Q: What does r2SCAN give for the O2 interstitial in amorphous In2O3 (charge 0, as a triplet O2 molecule, with O bonded to In at 2.50 Å, and O bonded to no metal) (remark: a learned potential made the glass)?
A: The interatomic distance in the O–O bond is 1.216 Å, the ω_max of the defect (harmonic, host fixed) is 1477 cm⁻¹ and the average partial charge of that oxygen from Bader analysis is -0.08 e.

Task: estimate the r2SCAN+rVV10 result for an isolated slab with 6 metal-atom layers built from bulk P42/nmc HfO2 in the (001) orientation (indices referred to a 3.6 × 3.6 × 5.2 Å cell, 1 O adsorbed as peroxide per 25 Å² surface cell on each side) (remark: not checked against measurements; it may have no barrier to the lower form; only metastable).
Answer: average metal–oxygen bond distance for O bonded to 2 cations on the side with the lower vacuum level 2.01 Å, avg. O Bader charge (bound to 2 cations, lower-E_vac face) -1.23 e, average metal–oxygen bond distance for O bonded to 4 cations on the side with the lower vacuum level 2.22 Å, avg. O Bader charge (bound to 4 cations, lower-E_vac face) -1.32 e, mean bond length of peroxide O bound to 2 cations (at the face with the lower vacuum level) 2.19 Å and mean Bader charge of peroxide O bound to 2 cations (at the face with the lower vacuum level) -0.69 e

Q: What does r2SCAN give for an O atom (bonded to 2 In and 2 Ga; 2.66 Å from the defect) at an O vacancy holding two H (charge 0; as two H on metals; the missing O was bonded to 3 In and 1 Zn; nearest metals In at 2.1 Å, In at 2.3 Å, Zn at 2.3 Å, In at 2.4 Å and Zn at 2.9 Å) in amorphous InGaZnO4 (a-InGaZnO4) (remark: such values missed their lab check; a learned potential made the glass; includes a lasting rearrangement of the glass)?
A: The nuclear quadrupole coupling constant C_Q of ¹⁷O is 1.77 MHz and the EFG tensor asymmetry is 0.50.

Q: What does r2SCAN on r2SCAN+rVV10 geometries give for a surface O atom (bonded to H and Si, and to W of the adsorbate; donating an H bond to O; level with the adsorbate-free surface's top heavy atom) beside intact adsorbed WOF4 on α-cristobalite SiO2(101) with 4.9 single silanols per nm² (coverage 0.61 per nm²)?
A: The Q_Bader of O (ground state) is -1.48 e and the QTAIM charge of O in the presence of the core hole, including the hole's charge is -0.89 e.

Q: What does r2SCAN give for an In atom (bonded to 6 O; 3.92 Å from the defect) at an O vacancy holding one H (charge -1; as H on metal; the missing O was bonded to 3 In and 1 Zn; nearest metals Zn at 1.9 Å, In at 2.2 Å, In at 2.6 Å, In at 3.1 Å and Zn at 3.7 Å) in a-InGaZnO (In:Ga:Zn = 1:1:2) (remark: such values missed their lab check, which had only other elements; a learned potential made the glass; metals trap two of the electrons, and in HSE06 such forms are almost never as stable as charge +1; includes a lasting rearrangement of the glass)?
A: The nuclear quadrupole interaction constant C_Q(¹¹⁵In) is 166 MHz and the EFG tensor asymmetry is 0.73.

Task: estimate the ωB97X-D3(BJ) result for the transition state of the gas-phase silylation SiHCl3 + SiH4 → SiH3SiHCl2 + HCl (singlet path).
Answer: imaginary frequency magnitude 961 cm⁻¹, Si···H separation in the additional bonding contact between the reactants 1.68 Å, Si-H MBO (additional reactant–reactant bond) 0.30 and total Hirshfeld charge of the reactant 1 fragment -0.18 e

Task: estimate the r2SCAN+rVV10 result for one H2 molecule in amorphous SiBCN with 8% H (modelled as Si28B24N54C8H10) (at one cell's lowest site, centred 3.01 Å from the nearest atom of the undisturbed glass, closest contact H to N 2.64 Å) (remark: not checked against measurements; the glass is a bond-switching model; for the intact gas, which may also react with the glass).
Answer: solution energy (relative to the free gas, negative if bound) -0.19 eV and ZPE correction to E_sol 0.07 eV

Q: What does ωB97M-V//ωB97X-D3(BJ) give for gaseous CF3C(CF2)CH2 (remark: not checked against measurements)?
A: The adiabatic IE is 8.07 eV.